First-principles data

Within MACE-MPA-0 (machine-learned potential), Zr substituting for Ca (18-fold site) in Ca3Au9Sn2 (C2/m) (1 in 6) is found to have a substitutional energy of 0.58 eV.
N substituting for S (site 2 of 3) in Ta3MoS6Se2 (Imm2) (1 in 12) was studied in DFT (LDA) (remark: doubtful: it includes the strain energy of another functional's geometry), where its substitutional energy equals 0.77 eV.